Simulation summary

| compound | symmetry | system | method | density of states within about 0.2 eV of the Fermi energy [states/eV per atom] |
|---|---|---|---|---|
| MoTaZr(010) surface | Cmmm, no. 65 | film thickness 20.8 Å | GGA-PBE | 1.269 |